Task: estimate the r2SCAN+rVV10 result for the reaction Zr(Me2amd)3* + F* → Zr vacancy + ZrF(Me2amd)3(g) (Me2amd = N,N'-dimethylacetamidinate) at a top Zr atom (originally bonded to 6 F) on (-111) face of β-ZrF4 (1.80 nm² cell) (remark: not checked against measurements).
Answer: E_des of the etch product 3.11 eV

Task: estimate the RPBE//r2SCAN+rVV10 result for the reaction Sn(tfac)3* + F* → Sn vacancy + SnF(tfac)3(g) (tfac = trifluoroacetylacetonate) at a top Sn atom (originally bonded to 5 O and 1 F) on fluorinated rutile SnO2(110) (9.3 F/nm²) (1.29 nm² cell) (remark: not checked against measurements; a state may be metastable; crowded by its periodic images; sensitive to the slab's thickness).
Answer: E_des of the etch product -1.03 eV

Q: What does HSE06-D3(BJ)//r2SCAN+rVV10 give for the reaction HfH* + 3 F* → Hf vacancy + HfHF3(g) at a top Hf atom (originally bonded to 6 F) on (-111) facet of HfF4 (1.78 nm² cell) (remark: not checked against measurements)?
A: The E_des of the etch product is 2.91 eV.

Task: estimate the r2SCAN+rVV10 result for the reaction Al(PMe3)2* + 3 F* → Al vacancy + AlF3(PMe3)2(g) at a top Al atom (originally bonded to 6 F) on six-coordinate site of α-AlF3(01-12) (1.92 nm² cell) (remark: not checked against measurements; a state may be metastable).
Answer: E_des of the etch product 4.57 eV

Task: estimate the rev-vdW-DF2//r2SCAN+rVV10 result for the reaction Zr(CH3COO)* + 3 F* → ZrF3(CH3COO)(g) at the added Zr atom (originally bonded to 6 F) on β-ZrF4(100) decorated with a single ZrF4 unit (1.54 nm² cell) (remark: not checked against measurements).
Answer: E_des of the etch product 1.94 eV

Task: estimate the ωB97M-V//r2SCAN+rVV10 result for the reaction Hf(NMe2)* + 3 F* → Hf vacancy + HfF3(NMe2)(g) at a top Hf atom (originally bonded to 6 F; already out on the surface, 6.3 Å from its lattice site) on fluorinated monoclinic HfO2(-111), with 18.3 F per nm² (in a rebuilt form of the surface, 1.31 nm² cell) (remark: not checked against measurements; includes a rearrangement of the surface; the surface has many rebuilt forms, and lower ones may exist; the surface is metastable, as it has a lower form).
Answer: E_des of the etch product 2.96 eV

Q: What does r2SCAN+rVV10 give for the reaction Ti(HCOO)3* + F* → Ti vacancy + TiF(HCOO)3(g) at a top Ti atom (originally bonded to 4 O and 2 F) on fluorinated anatase TiO2(101) (10.3 F nm⁻²) (1.16 nm² cell) (remark: not checked against measurements)?
A: The E_des of the etch product is 3.45 eV.

Q: What does RPBE//r2SCAN+rVV10 give for the reaction Cu(SCH3)* → Cu vacancy + Cu(SCH3)(g) at a top Cu atom (originally bonded to 3 Cl) on CuCl(110) (1.60 nm² cell) (remark: not checked against measurements; the whole slab distorted, so it may not be the real surface)?
A: The E_des of the etch product is 2.13 eV.

Q: What does RPBE//r2SCAN+rVV10 give for the reaction Hf(OiPr)3* + Cl* → Hf vacancy + HfCl(OiPr)3(g) at a top Hf atom (originally bonded to 4 O and 3 Cl) on chlorinated monoclinic HfO2(-111), with 9.2 Cl per nm² (1.31 nm² cell) (remark: not checked against measurements; includes the strain of a crowded layer; may include a rearrangement of the surface)?
A: The E_des of the etch product is -0.64 eV.

Task: estimate the HSE06-D3(BJ)//r2SCAN+rVV10 result for the reaction MgCl2(NMe3)* + 2 H* (on O) → Mg vacancy holding 2 H + MgCl2(NMe3)(g) at a top Mg atom (originally bonded to 5 O) on adsorbate-free MgO(100) (1.41 nm² cell) (remark: not checked against measurements; a state may be metastable).
Answer: E_des of the etch product 3.31 eV

Task: estimate the r2SCAN+rVV10 result for the reaction Sn(HCOO)2* + 2 F* → Sn vacancy + SnF2(HCOO)2(g) at a top Sn atom (originally bonded to 6 F) on (001) facet of SnF4 (1.65 nm² cell) (remark: not checked against measurements).
Answer: E_des of the etch product 3.91 eV

Q: What does r2SCAN+rVV10 give for the reaction Co(THF)2* + 2 Cl* → CoCl2(THF)2(g) at the added Co atom (originally bonded to 4 Cl) on CoCl2(10-14) + 1 CoCl2 unit (1.49 nm² cell) (remark: not checked against measurements)?
A: The E_des of the etch product is 1.58 eV.